Computed values

Crystal	Space group	Functional	Result
K₂PtAs₂Se₆	P3̄	r2SCAN+rVV10	electron density of states mass 2.8 m_e; effective density of conduction states at 300 K 1.2e+20 per cm³; distance to the next conduction band 0.60 eV; hole mass 1.7 m_e; hole density of states mass 3.3 m_e; effective density of valence states at 300 K 1.5e+20 per cm³
SrCoTaO₅	C2/c	r2SCAN+U	electron density of states mass 10 m_e; effective density of conduction states at 300 K 7.9e+20 per cm³; distance to the next conduction band of its spin 0.00 eV; hole mass 5.7 m_e; hole density of states mass 9.1 m_e; effective density of valence states at 300 K 6.9e+20 per cm³
Na₃LiCuTeO₆	C2	r²SCAN	electron density of states mass 7.2 m_e; effective density of conduction states at 300 K 4.9e+20 per cm³; distance to the next conduction band of its spin 1.82 eV; distance to the conduction bottom of the other spin 0.98 eV; hole mass 15 m_e; hole density of states mass 8.4 m_e
RbLiZrS3	Cmcm	r²SCAN	electron density of states mass 1.8 m_e; effective density of conduction states at 300 K 6.1e+19 per cm³; distance to the next conduction band 0.87 eV; hole mass 0.62 m_e; hole density of states mass 1.0 m_e; effective density of valence states at 300 K 2.6e+19 per cm³
Pm2O3	P-3m1	r²SCAN	electron density of states mass 1.2 m_e; effective density of conduction states at 300 K 3.5e+19 per cm³; distance to the next conduction band 1.52 eV; hole mass 1.7 m_e; hole density of states mass 1.8 m_e; effective density of valence states at 300 K 6.1e+19 per cm³
Ba₂NdWO₆	C2/m	r2SCAN+U	electron density of states mass 1.7 m_e; effective density of conduction states at 300 K 5.6e+19 per cm³; distance to the next conduction band of its spin 0.15 eV; hole mass 3.2 m_e; hole density of states mass 4.2 m_e; effective density of valence states at 300 K 2.1e+20 per cm³
Rb₂CeScS₄	P2/m	r2SCAN+rVV10	electron density of states mass 0.81 m_e; effective density of conduction states at 300 K 1.8e+19 per cm³; distance to the next conduction band of its spin 0.08 eV; distance to the conduction bottom of the other spin 0.06 eV; hole mass 35 m_e; hole density of states mass 12 m_e
La₃AlTe₆	Cmc2₁	r2SCAN+rVV10	electron density of states mass 0.98 m_e; effective density of conduction states at 300 K 2.4e+19 per cm³; distance to the next conduction band 0.46 eV; hole mass 0.76 m_e; hole density of states mass 1.1 m_e; effective density of valence states at 300 K 2.9e+19 per cm³
V₃O₄F₂	P1̄	r2SCAN+U	electron density of states mass 3.4 m_e; effective density of conduction states at 300 K 1.6e+20 per cm³; distance to the next conduction band of its spin 0.05 eV; distance to the conduction bottom of the other spin 1.30 eV; hole mass 3.9 m_e; hole density of states mass 3.5 m_e
LaTi₆O₁₂	Cm	r2SCAN+U	electron density of states mass 4.0 m_e; effective density of conduction states at 300 K 2e+20 per cm³; distance to the next conduction band of its spin 0.00 eV; distance to the conduction bottom of the other spin 0.14 eV; hole mass 11 m_e; hole density of states mass 9.3 m_e
NaDyP₂S₆	P1̄	r²SCAN	electron density of states mass 1.2 m_e; effective density of conduction states at 300 K 3.4e+19 per cm³; distance to the next conduction band 0.33 eV; hole mass 2.1 m_e; hole density of states mass 4.7 m_e; effective density of valence states at 300 K 2.5e+20 per cm³
C₁₀H₁₂AgN₇O₃	P1̄	r2SCAN+rVV10	electron density of states mass 14 m_e; effective density of conduction states at 300 K 1.3e+21 per cm³; distance to the next conduction band 0.09 eV; hole mass 7.3 m_e; hole density of states mass 9.1 m_e; effective density of valence states at 300 K 6.8e+20 per cm³
RbMnSbTe₃	P2₁/m	r2SCAN+rVV10	electron density of states mass 0.56 m_e; effective density of conduction states at 300 K 1e+19 per cm³; distance to the next conduction band of its spin 0.05 eV; hole mass 0.74 m_e; hole density of states mass 1.7 m_e; effective density of valence states at 300 K 5.4e+19 per cm³
Ca₂MnO₄ (dicalcium manganate)	Pbam	r2SCAN+U	electron density of states mass 3.6 m_e; effective density of conduction states at 300 K 1.7e+20 per cm³; distance to the next conduction band of its spin 1.28 eV; hole mass 2.8 m_e; hole density of states mass 3.6 m_e; effective density of valence states at 300 K 1.7e+20 per cm³
RuMo₂S₄	P1̄	r²SCAN	electron density of states mass 0.89 m_e; effective density of conduction states at 300 K 2.1e+19 per cm³; distance to the next conduction band 0.49 eV; hole mass 0.96 m_e; hole density of states mass 1.3 m_e; effective density of valence states at 300 K 3.5e+19 per cm³
K₅PuO₆	C2/m	r²SCAN	electron density of states mass 17 m_e; effective density of conduction states at 300 K 1.8e+21 per cm³; distance to the next conduction band of its spin 0.00 eV; distance to the conduction bottom of the other spin 0.16 eV; hole mass 11 m_e; hole density of states mass 9.3 m_e